{"compound": "CuK2As", "space_group": "Cmcm", "system": "ε_biax = -2.25% in the (001) plane", "method": "PBE", "lattice constant a [Å]": 9.923, "lattice constant b [Å]": 7.451, "lattice constant c [Å]": 6.086, "density [g/cm³]": 3.198, "mean distance to the nearest neighbour [Å]": 2.849, "shortest distance from Cu to its first shell of neighbours [Å]": 2.350}
{"compound": "AlI3", "system": "2D form, under an in-plane biaxial strain of +3%", "method": "PBEsol", "ionization energy [eV]": 6.4}